First-principles data

SnSi$_2$O$_6$ in #46 / MACE-MPA-0 (machine-learned potential) (remark: doubtful: the cell and its end members may not have kept one structure) / ΔH$_{mix}$ relative to SiO$_2$ (Ibam) and SnO$_2$ (Ibam) 32.92 meV per atom